DFT results

Ca2ZnSb2 [Pm] | r²SCAN | formation energy per atom: -1.0 eV/atom